Simulation summary

[DD-PBE0 on HSE06 geometries] baddeleyite (O2Zr), Y_Zr–F_O, charge -1, spin 1/2, on the O site with 3 Zr at a mean 2.09 Å, about C1 symmetry, nucleus: Zr with 6 O at 2.09 to 2.30 Å and 1 F at 2.18 Å, with the most spin (remark: hardly checked against measurements for such a metal; much of the isotropic part may be the PAW potential's error; the isotropic part is numerically unsure by about 3 MHz; the orbital term is left out, and may be large; the isotropic part lacks core polarization): isotropic ⁹¹Zr hyperfine coupling a = 60.4 MHz
[DD-PBE0 on HSE06 geometries] ordered Hf0.5Zr0.5O2 (space group No. 7), Y_Zr–W_Hf, polar orthorhombic phase, Hf and Zr in alternate (001) planes, charge -1, spin 1, about C1 symmetry, nucleus: Zr with 7 O at 2.04 to 2.25 Å, 3.44 Å from the atom with the most spin (remark: hardly checked against measurements for such a metal; the isotropic part is numerically unsure by about 3 MHz; the isotropic part lacks core polarization): isotropic ⁹¹Zr hyperfine coupling a = -6.85 MHz